Computed values

Task: estimate the r2SCAN shifted to the HSE06 gap result for CaTiN2 (Pna21).
Answer: threshold energy for direct absorption of 1 per micrometer 3.51 eV, computed E_onset − Eg 0.40 eV, threshold energy for direct absorption of 10 per micrometer 3.83 eV, absorption coefficient at 589 nm from direct transitions 0.00 per μm and ideal solar cell efficiency for a 0.5 μm thick absorber with direct absorption only 1.7 %